DFT results

At the r2SCAN+rVV10 level, MoBS3 (P-3m1) shows a volume of 16.3 Å³/atom.